Simulation summary

PbAl2TiO6 (C2/c) by rMS-RPBEl (remark: doubtful: it includes the strain energy of another functional's geometry) => formation energy -2.46 eV atom⁻¹
Ti3Hf5C2N4 (P1) by HSE06 (remark: doubtful: it includes the strain energy of another functional's geometry) => formation energy -1.31 eV atom⁻¹
CaPd2GeSi (I4mm) by PET-OMAD-S (machine-learned potential) => formation energy -0.80 eV atom⁻¹
cesium gold arsenide Cs5AuAs2 (R-3m) by PBEsol => formation energy -0.41 eV atom⁻¹
MnAsS4 (C2/m) by r2SCAN+rVV10 => formation energy -0.51 eV atom⁻¹
SnCa6GeO2 (Pmma) by SevenNet-l3i5+D3(BJ) (machine-learned potential) => formation energy -1.71 eV atom⁻¹
iron gallium tin germanide Fe8GaSn5Ge2 (I4/mmm) by r2SCAN => formation energy 0.52 eV atom⁻¹
BiCdRbBrCl5 (P1) by HSE06 => formation energy -1.33 eV atom⁻¹
Mo3Re2S10 (Cm) by r2SCAN (remark: doubtful: it includes the strain energy of another functional's geometry) => formation energy -0.75 eV atom⁻¹
Ti-W compound Ti2W5 (R-3m) by MS-B86bl (remark: doubtful: it includes the strain energy of another functional's geometry) => formation energy -0.08 eV atom⁻¹
Mo-Ru-Co compound MoRu5Co (P3m1) by WC (remark: doubtful: it includes the strain energy of another functional's geometry) => formation energy 0.08 eV atom⁻¹
Ti-W-Al compound Ti2WAl (Fm-3m) by AM05 (remark: doubtful: it includes the strain energy of another functional's geometry) => formation energy -0.25 eV atom⁻¹
magnesium lanthanum rhodium germanide MgLaRhGe2 (I-4m2) by HSE06 (remark: doubtful: it includes the strain energy of another functional's geometry) => formation energy -0.84 eV atom⁻¹
Au-Ni compound Au5Ni4 (I4/mmm) by r2SCAN (remark: doubtful: it includes the strain energy of another functional's geometry) => formation energy 0.13 eV atom⁻¹
La4MgCaSe3S3 (P2/m) by r2SCAN => formation energy -2.15 eV atom⁻¹
Sr-Mg-Al compound SrMg6Al2 (P4/mmm) by optB88-vdW => formation energy -0.13 eV atom⁻¹
Ba-Cu-Zn compound BaCuZn2 (R-3m) by SOGGA (remark: doubtful: it includes the strain energy of another functional's geometry) => formation energy -0.10 eV atom⁻¹
potassium rhodium telluride KRhTe2 (R3m) by SevenNet-l3i5 (machine-learned potential) => formation energy -0.63 eV atom⁻¹
Cu3CaGe4O12 (Im-3) by r2SCAN+rVV10 => formation energy -1.72 eV atom⁻¹
Ca-Zn-Cd compound Ca3Zn2Cd2 (Immm) by optB88-vdW => formation energy -0.35 eV atom⁻¹
platinum triiodide (P321) by PBEsol => formation energy -0.22 eV atom⁻¹ [measured: Pt2I6 (phase not stated): formation enthalpy = -168 kJ/mol]
Ag5Cu3 (C2/m) by r2SCAN+D3(BJ)-ATM (remark: doubtful: it includes the strain energy of another functional's geometry) => formation energy 0.09 eV atom⁻¹
NiSnBi (R-3m) by HSE06 (remark: doubtful: it includes the strain energy of another functional's geometry) => formation energy -0.11 eV atom⁻¹
NiBiTe (Pmn21) by r2SCAN => formation energy -0.16 eV atom⁻¹